a-InGaZnO4, O atom (bonded to 1 In, 1 Ga and 1 Zn; 1.73 Å from the defect) at an O vacancy holding two H (charge +2; as one H on metal and a hydroxyl; the missing O was bonded to 2 In, 1 Ga and 1 Zn; nearest metals In at 2.0 Å, Zn at 2.1 Å, Ga at 2.3 Å, In at 2.8 Å and Zn at 3.2 Å) | LAK on r²SCAN geometries (remark: such values missed their lab check; a learned potential made the glass; the sign means little, as η is near 1) | oxygen-17 quadrupolar coupling C_Q 3.69 MHz